Simulation summary

With PW91, we obtain for the (110) facet of zinc-blende GaP (film 5.8 angstroms in thickness) a surface energy of 0.80 J/m². When the (110) surface of GaP (F-43m) is measured, the surface energy is 0.94 J/m² ((110) face, fracture energy, fracture experiments).
With HSEsol, we obtain for a freestanding sheet of MnPTe$_3$ (remark: doubtful: this k-mesh is coarse for a metal) a work function φ of 4.91 eV.
With PW91, we obtain for the (0001) surface of Sc2O3 [P-3m1] (11.1 Å film) (remark: doubtful: it includes the strain energy of another functional's geometry) a surface energy of 0.34 J/m².
Calculations on L10 NiPt with MACE-MPA-0 (machine-learned potential) yield an atomic volume of 13.4 Å^3/atom.